Calculated properties

Rh₂ScAc₃O₉ (#164) was studied in r2SCAN shifted to the HSE06 gap, where its RI (long-wavelength limit) equals 2.26, its ion-clamped dielectric constant equals 5.10, its 589 nm refractive index equals 2.32, its long-wavelength birefringence equals 0.002, its Δn at 589 nm equals 0.002 and its Abbe number equals 26.

Within r2SCAN, Hf₄Ca₄O₁₁ (#6) is found to have an elastic stiffness C44 of 89.4 GPa, an elastic stiffness C55 of 107 GPa, an elastic stiffness C66 of 79.5 GPa, an elastic stiffness C15 of 0.0 GPa, an elastic stiffness C25 of 1.1 GPa and an elastic stiffness C35 of -0.7 GPa.

Within r2SCAN shifted to the HSE06 gap, TaAmNaKO₅ (#129) is found to have a RI (long-wavelength limit) of 1.81, an ion-clamped dielectric constant of 3.28, a 589 nm refractive index of 1.84, a long-wavelength birefringence of 0.019, a Δn at 589 nm of 0.024 and an Abbe number of 48.

Al₄Ag₃CuLa₂ (#115) was studied in r2SCAN (remark: metallic, and in good metals electrons carry most of the heat), where its ratio of bulk to shear moduli (K/G) equals 2.58, its compressional wave velocity equals 4.54 km/s, its S-wave velocity VS equals 2.30 km/s, its average sound velocity equals 2.57 km/s, its θD equals 279 K and its lower limit of lattice thermal conductivity equals 0.67 W m⁻¹ K⁻¹.

AuSc₃C (#221) was studied in r2SCAN, where its minimum scandium–carbon bond distance d_min equals 2.24 Å and its minimum scandium–gold bond distance d_min equals 3.16 Å.

Within r2SCAN, ordered Mg₀.₅Zn₀.₅Ni (#225) is found to have a per-atom electron population of the occupied Ni(3d) states of 9.1, an EF-referenced center of mass of the occupied Ni 3d partial DOS of -1.81 eV, a per-atom electron population of the occupied Zn(3d) states of 10 and an EF-referenced center of mass of the occupied Zn 3d partial DOS of -7.26 eV.

Within r2SCAN, ordered SrGa₀.₅Al₁.₅ (#25) is found to have a per-atom electron population of the occupied Ga(4s) states of 1.2, an EF-referenced center of mass of the occupied Ga 4s partial DOS of -6.44 eV, a per-atom electron population of the occupied Ga(4p) states of 2.7, an EF-referenced center of mass of the occupied Ga 4p partial DOS of -1.85 eV, a per-atom electron population of the occupied Al(3p) states of 2.6 and an EF-referenced center of mass of the occupied Al 3p partial DOS of -1.84 eV.

Within r2SCAN, the 99Ru Mössbauer spectrum of Sc5RuAl2 (Pbam) is found to have a Ru IS vs. Ru metal of 0.17 mm/s, a Ru Mössbauer quadrupole coupling constant e²qQ of -0.71 mm/s, an electric field gradient Vzz at Ru of -9.20 ×10²¹ V/m² and a ruthenium electric field gradient (EFG) asymmetry parameter of 0.77.